{"compound": "Ag3 Zr2", "space_group": "I4/mmm", "system": "(110)-oriented surface, 7.1 Å slab", "method": "r2SCAN+SOC", "computed electronic band gap [eV]": 0.00}